Simulation summary

[DFT-r2SCAN] orthorhombic MoPt₂Si₃ (space group Pmc2₁): root-mean-square Fermi velocity = 6.47 10⁵ m/s
[DFT-r2SCAN] orthorhombic PtSi (space group Pnma): root-mean-square Fermi velocity = 7.84 10⁵ m/s